| formula | symmetry | case | theory | theoretical energy gap [eV] | measured |
|---|---|---|---|---|---|
| cubic LaTiO3 | Pm-3m | on the lattice of InTiO3 | revPBE | 0.00 | unstrained LaTiO3 (perovskite): band gap = 0.2 eV (Mott insulator) |